Computed values

Compound, Case, Functional, Remark, Eb/n relative to isolated adatoms (positive = attractive) [eV], Dissociation energy for loss of one atom as an isolated adatom [eV]
cluster of 2 Ru atoms on α-cristobalite SiO2(101) with 4.9 surface Cl per nm², "best structure from the search, no reaction with the substrate", rev-vdW-DF2, "the same calculation in r2SCAN+rVV10 missed its lab check; may include a change of the surface itself; rests on an intact structure that is metastable against reacting with the surface; the flat form may be barely stable, or a saddle; its magnetic state differs between methods", 1.10, 2.20